Computed values

* cubic Y₂O₃, oxygen-oxygen pair (Oᵢ–Oᵢ), minimum-energy configuration at every charge state: DD-r2SCAN (remark: not checked against measurements) relaxation volume ΔV_rel of the -2 charge state, Fermi energy at the valence band edge 17.8 Å3, relaxation volume for q = -2, EF at the CBM 8.4 Å3, minimum dE_f/dε over defect orientations for biaxial tensile strain in the (001) plane, q = -2, EF at the VBM -210 meV/%, maximum dE_f/dε over defect orientations for biaxial tensile strain in the (001) plane, q = -2, EF at the VBM -146 meV/%, lowest slope of formation energy vs. tensile strain among defect orientations, uniaxial stress along [110], charge -2, Fermi level at the valence band maximum -134 meV/%, max ∂E_form/∂ε for [110] uniaxial stress, tension positive, maximum taken over orientations, charge state q = -2, εF = VBM -35 meV/%
* H-covered GaN(0001), reaction GaH(g) + H* → GaH2* (insertion in a surface bond) at a surface Ga atom, H on three top atoms in four, 1.05 nm² cell: transition-state theory on ωB97M-V//r2SCAN+rVV10 (remark: not checked against measurements) log rate (base 10, s⁻¹ per free site) with the gas at 1 Torr as the initial state, at 900 °C 4.3, log rate (base 10, s⁻¹ per free site) with the gas at 1 Torr as the initial state, at 1100 °C 4.2, log10(k/s⁻¹) from the adsorbed state at 700 °C 3.8, log10(k/s⁻¹) from the adsorbed state at 900 °C 5.4, log10(k/s⁻¹) from the adsorbed state at 1100 °C 6.6